First-principles data

O2 interstitial in amorphous In-Zn oxide with a cation ratio of In:Zn = 1:5, at a site beside a void where it rests at charge 0 as a triplet O2 molecule, with O bonded to In at 2.62 Å, and O bonded to Zn at 2.44 Å, Fermi level at the conduction band minimum, against O2 gas by r²SCAN (remark: a learned potential made the glass; not checked against measurements, and a related check on crystals missed; without dispersion; one site in one model; includes a lasting rearrangement of the glass) => formation energy in charge state -1 -0.57 eV, formation energy in charge state -2 -0.87 eV
Cu(111) with Bi in a quarter of its top layer by r²SCAN+rVV10 (remark: the added element's arrangement is assumed) => electron work function 4.1 eV
the gas-phase dissociative ionization e⁻ + Mo(N2) → Mo + N2⁺ + 2 e⁻ by CCSD(T)//ωB97X-D3(BJ) (remark: not checked against measurements) => Eth (thermochemical, 0 K) 15.55 eV
amorphous Ga2O3, O atom (bonded to 3 Ga; 2.65 Å from the defect) (the higher in coupling of 2 such) at interstitial H (charge -1; as H on metal; nearest metals Ga at 1.6 Å, Ga at 2.8 Å, Ga at 2.9 Å, Ga at 3.0 Å and Ga at 3.2 Å) by HSE06 on r²SCAN geometries (remark: such values missed their lab check; a learned potential made the glass; usually not the lowest form at this charge) => C_Q (e²qQ/h) of ¹⁷O 6.52 MHz